DFT results

Q: What does DFT (r2SCAN) give for AlIn2 in C2/c?
A: The 46 component of the elastic stiffness tensor in Voigt notation is 0.9 GPa.

Task: estimate the DFT (r2SCAN) result for RhMg2Ge in P63/mmc.
Answer: R(450 nm) 49 %, R(550 nm) 57 %, R(633 nm) 56 % and R(650 nm) 55 %

Task: estimate the hybrid DFT (HSE06) result for Sr2SiSe4 in P21/m.
Answer: computed band gap Eg 3.11 eV

Q: What does DFT (r2SCAN) give for Au3PdMn2 in Cmmm?
A: The minimum manganese–gold bond distance d_min is 2.79 Å and the minimum palladium–gold bond distance d_min is 2.81 Å.

Q: What does DFT (r2SCAN) give for Hf2FeSrN4 in Cmcm?
A: The unsigned on-site spin magnetic moment (Fe, w/ SOC) is 2.73 μ_B.

Task: estimate the DFT (r2SCAN) result for HgLi2GeF8 in C2/m.
Answer: unsigned quadrupole coupling constant (QCC) of Ge 22.8 MHz and position of the highest-frequency peak in the germanium NQR spectrum 3.80 MHz

Q: What does r2SCAN+rVV10 give for NpIBrF in R3m?
A: The net spin moment is 1.00 μB per atom.

Q: What does DFT (r2SCAN) give for Ir3Y5 in P63/mcm?
A: The R(450 nm) is 51 %, the R(550 nm) is 52 %, the R(633 nm) is 57 % and the R(650 nm) is 59 %.